The (0001) face of SrNb4O8 (space group P63/mmc, #194) was studied in r2SCAN, where its work function equals 1.92 eV.
The (001) surface of CaIr2Be2 (space group I4/mmm) was studied in r2SCAN, where its work function equals 2.63 eV.
The (11-21) face of YNi2Zn3 (space group P6/mmm, #191) (without spin polarization) was studied in PBEsol, where its work function equals 3.95 eV.
The (0 0 1) face of Hf2TiTe2 (space group I4/mmm, #139) was studied in r2SCAN+D4, where its work function equals 3.91 eV.